Calculated properties

OH-terminated α-cristobalite SiO2(101) with 4.9 single Si-OH groups per nm², band of the O-H stretch of OH bonded to Si (mixed with the O-H stretch of weakly hydrogen-bonded OH bonded to Si; one mode per cell) at the reacting site after the step O-SiMe3* + AlMe3 → O-AlMe2* + SiMe4 (earlier: SiMe3(NMe2) binds at O-H and loses NMe2 as HNMe2), simulation cell of 1.6 nm² by r2SCAN+rVV10 (remark: such values missed their lab check in r2SCAN+rVV10; the product may have lower forms) -> harmonic frequency ω 3779 1/cm, harmonic freq. (deuterated, H → D) 2752 1/cm